Calculated properties

compound, space group, system, functional, remark, result
Al2MgO4 spinel, "Fd-3m, No. 227", Li-on-Mg substitution, DD-RSH-CAM, further charges may be stable, charge-state transition level (1+/0) referenced to the VBM 1.96 eV; donor ionization energy (1+/0) 7.34 eV
Au2Pt3Ca8, "Cmmm, No. 65", -, r2SCAN, -, Vzz(Au) -6.80 ×10²¹ V/m²; EFG asymmetry parameter η at the Au site 0.03; magnitude of CQ(Au) 90.0 MHz; max. NQR freq. (Au) 45.0 MHz
Sn2InBi3Se8, "C2/m, No. 12", holes, r2SCAN + SOC, "The undoped crystal's own electrons and holes change the coefficient by 10 μV/K or more up to 10²⁰ per cm³ at 300 K, up to 10²⁰ at 600 K and up to 10²¹ at 900 K, and the second set's often at heavier doping and lower temperature too. Those values, of which some even have their sign reversed, hang on the gap, and on giving electrons and holes the same relaxation time. r2SCAN usually makes a gap too narrow. HSE06 gives these bands a gap of 0.08 eV", highest power factor normalised by the relaxation time at 300 K 9.7 ×10¹⁰ W/(m K² s); highest power factor normalised by the relaxation time at 600 K 14 ×10¹⁰ W/(m K² s)
amorphous La0.4O0.6, -, C-on-La substitution, HSE06, this method missed its lab check; a learned potential made the glass, "trap level σ over sites (vertical transition 0 → +1, energies from Ev) 1.01 eV; trap level σ over sites (vertical transition -1 → 0, energies from Ev) 0.20 eV"
interstitial fluorine segregated at the NiSi(010)/Si(001) interface, -, areal density 0.84 × 10¹⁴ cm⁻², r2SCAN, another sort of site lies lower; an idealized interface; this method failed its lab check, "E(impurity at interface) − E(impurity in bulk Si) -1.26 eV; impurity segregation energy (interface minus bulk NiSi) -2.85 eV; electron Schottky barrier height shift, doped minus undoped -0.06 eV"
La6PdAu, I4/mmm, -, r2SCAN, -, Vzz(Au) -4.66 ×10²¹ V/m²; EFG asymmetry parameter η at the Au site 0.00
Ga2Cu2Te3S, "C2, No. 5", -, r2SCAN+rVV10 and r2SCAN, -, hole-polaron mass m_pol 0.36 m0
IrLaSiN, "P4/nmm, No. 129", 193Ir Mössbauer spectrum, r2SCAN, -, quadrupole splitting ΔEQ of Ir 1.86 mm/s; Vzz(Ir) 12.1 ×10²¹ V/m²; EFG asymmetry parameter η at the Ir site 0.00
SrPtCuSb2, P4/nmm, -, r2SCAN, -, Vzz(Pt) -11.3 ×10²¹ V/m²; EFG asymmetry parameter η at the Pt site 0.00
(BixAs1−x)2Te3 (x = 0.3665), "R-3m, No. 166", random alloy, HSE06, -, computed bandgap energy 0.87 eV
TlCuThSe3, Cmcm, -, GW (G0W0@r2SCAN), -, computed bandgap energy 2.54 eV
NbCu2KSe4, "Ama2, No. 40", "Mg-on-Cu substitution, 4a position with (x, y, z) = (0, 0, 0.26)", HSE06, -, acceptor ionization energy (0/1-) 1.88 eV; charge-state transition level (0/1-) under the CBM 0.33 eV
InCa6O8, "Fm-3m, No. 225", -, r2SCAN, -, spin-wave stiffness constant D 615 meV Å²; exchange stiffness coefficient 1.1 pJ/m
IrCu5Al6, Immm, 193Ir Mössbauer spectrum, r2SCAN, -, quadrupole splitting ΔEQ of Ir -0.76 mm/s; Vzz(Ir) -4.61 ×10²¹ V/m²; EFG asymmetry parameter η at the Ir site 0.68
Zr3O3N2, Cm, "Nb on Zr's site, site 2a at 0.67 0 0.19", r2SCAN with HSE06 band edges, -, charge-state transition level (1+/0) referenced to the VBM 3.09 eV; donor ionization energy (1+/0) 0.79 eV; charge-state transition level (1-/3-) referenced to the VBM 3.77 eV; charge-state transition level (1-/3-) under the CBM 0.11 eV
GaInZnSe2S2, "P1, No. 1", -, r2SCAN, -, hole-polaron mass m_pol 1.2 m0